Simulation summary

crystal; symmetry; lab value; functional; remark; E_form [eV/atom]
Zr2AuAg; P4mm, no. 99; -; TM; -; -0.33
Y6Zn2AlIn3; I4mm, no. 107; -; LDA; doubtful: it includes the strain energy of another functional's geometry; -0.48
Sc2InY2N5; C2/m; -; HSE06; -; -1.47
AgIn4AlTe8; P-42m, no. 111; -; PBEsol; -; -0.27
Mo2CuRh; Pmm2, no. 25; -; PBEsol; -; 0.01
ScIr2Pb; Fm-3m, no. 225; -; PBEsol; -; -0.24
InGaY4N6; Cm, no. 8; -; r2SCAN; -; -1.24
BaMnSn; P4/nmm, no. 129; -; PBEsol; -; -0.24
LuScO2S; P4mm, no. 99; -; r2SCAN; -; -3.35
ScAu2Sb; I4/mmm, no. 139; -; PET-MAD-S 1.6 (machine-learned potential); -; -0.57
Ag3BiS4; I-42m, no. 121; -; r²SCAN+SOC; -; -0.07
BaAlBO3F2; P63/m, no. 176; -; PBEsol; -; -3.22
LiNbO3-type MgTiO3; -; MgTiO3 (geikielite, rhombohedral, R-3): formation enthalpy -1573 kJ/mol (298 K); HSE06; -; -3.12
Ba3CaRu2O9; P-3m1, no. 164; -; HSE06; -; -1.98
Ti4SiC2S; P-6m2, no. 187; -; r2SCAN; -; -1.17
Cu2Ga2STe3; C2, no. 5; -; PBEsol; -; -0.31
Y4PdZn; P4/mmm; -; r2SCAN; -; -0.42
Y4PAsBiSb; P2/m, no. 10; -; SOGGA; -; -1.30
Mo2Al3; P4/m, no. 83; -; PET-MAD-S 1.6 (machine-learned potential); -; -0.21
Co2B; C2/m; -; r2SCAN; -; -0.15
Cu2InAlS4; I-42m, no. 121; -; mBEEF; -; -0.75
AuIn2; I4/mcm, no. 140; AuIn2 (Fm-3m): formation enthalpy -18 kcal/mol (298.15 K); HSE06; -; -0.18
BeNaAgSiSe4; I-4, no. 82; -; r²SCAN+D4; doubtful: it includes the strain energy of another functional's geometry; -0.71
KTlO2; P63/mmc, no. 194; -; SevenNet-l3i5 (machine-learned potential); -; -1.05